{"compound": "amorphous InGaZnO4 of low density (4.75 g/cm³)", "system": "O atom (bonded to 2 Ga and 1 Zn; 2.86 Å from the defect) at an O vacancy (charge 0; the missing O was bonded to 2 Ga and 1 Zn; nearest metals Zn at 1.3 Å, Ga at 1.6 Å, Ga at 1.7 Å, Ga at 3.5 Å and In at 3.8 Å)", "method": "r²SCAN", "remark": "such values missed their lab check; a learned potential made the glass", "quadrupole coupling C_Q of ¹⁷O [MHz]": 5.44, "field-gradient asymmetry η": 0.27}